formula  symmetry  system  theory  remark  result  measured
tetragonal Y<sub>8</sub>Al  I4/mmm, tetragonal  (100) slab, 10.4 Å slab  DFT (r2SCAN)  -  DOS near E<sub>F</sub> (about ±0.2 eV) 1.513 states/eV per atom  -
Sc2CuGa2  P4/mbm  (100) surface, 9.7 Å film  HSE12s  -  work function 3.3 eV  -
Sc<sub>2</sub>ZrIn  -  (100) film, ~13 Å slab cut parallel to {110} of the tetragonal parent structure, with Li occupying the outermost Sc sites  DFT (PBEsol)  -  computed energy gap 0.0 eV  -
trigonal Rb<sub>2</sub>NaRhCl<sub>6</sub>  P-3m1, trigonal  -  hybrid DFT (HSE06)  -  a-axis lattice constant 7.123 angstrom; length of lattice vector c 6.716 angstrom; ρ 2.867 g/cm³; mean nearest-neighbour distance 2.597 angstrom; shortest interatomic distance d<sub>min</sub> 2.352 angstrom  -
tetragonal SrSi<sub>2</sub>  -  substitutional Zr impurity at the Sr site, sublattice concentration 1/10  hybrid DFT (HSE06)  -  ΔE<sub>sub</sub> 0.6 eV  -
WRu3Ge4  R3  neutral Ge-on-W antisite, 32-atom cell  AM05  -  DOS near E<sub>F</sub> (about ±0.4 eV) 0.563 states/eV per atom  -
rutile (TiO<sub>2</sub>)  -  -  DFT (r2SCAN)  -  a-axis lattice constant 4.602 angstrom; length of lattice vector c 2.961 angstrom; ρ 4.230 g/cm³; mean nearest-neighbour distance 1.952 angstrom; average bond length from Ti to its 6 closest atoms 1.962 angstrom  a = 4.594, c = 2.962 Å (rutile), density = 4.17 g/cm³ (rutile, given as specific gravity)
cubic BaPt<sub>4</sub>In  F-43m, cubic  neutral In antisite on the Pt site, 24-atom host supercell, chemical potentials taken from the elemental phases  DFT (PBEsol)  -  formation enthalpy 0.2 eV  -
tetragonal Zn<sub>4</sub>CdIn<sub>3</sub>Ga<sub>4</sub>  I4mm, tetragonal  -  r2SCAN+D3(BJ)-ATM  -  DOS near E<sub>F</sub> (about ±0.4 eV) 0.364 states/eV per atom  -
rhombohedral Sc<sub>2</sub>Se<sub>3</sub>  R-3m, rhombohedral  substitutional Br impurity at the Se site (6-fold site), sublattice concentration 1/21  DFT (r2SCAN)  doubtful: it includes the strain energy of another functional's geometry  ΔE<sub>sub</sub> 1.1 eV  -
orthorhombic PuI<sub>3</sub>  Cmcm, orthorhombic  sheet, 1-layer-thick film  rVV10  -  formation energy from the elements -1.5 eV/atom  -
orthorhombic HfZr<sub>3</sub>P<sub>3</sub>O  Immm, orthorhombic  -  DFT (PBEsol)  -  formation energy from the elements -1.6 eV/atom  -
triclinic V<sub>3</sub>Mo<sub>3</sub>Al  P-1, triclinic  (001) slab, 11.4 Å slab  DFT (PBEsol)  -  DOS near E<sub>F</sub> (about ±0.2 eV) 0.954 states/eV per atom  -
Sc2RuZn4  P4/nmm  (100) surface, 10.0 Å film  hybrid DFT (HSE06)  doubtful: it includes the strain energy of another functional's geometry  γ<sub>surf</sub> 1.5 J m⁻²  -
IrCoCu2Al6  P3m1  Mn substituting for Ir, 1 in 4  DFT (r2SCAN)  -  ΔE<sub>sub</sub> 3.1 eV  -
MnRu5  P2/m  -  DFT (r2SCAN)  -  DOS near E<sub>F</sub> (about ±0.4 eV) 0.967 states/eV per atom; spin polarisation near the Fermi level 5.47 %; maximum atom-resolved spin moment 3.119 Bohr magnetons  -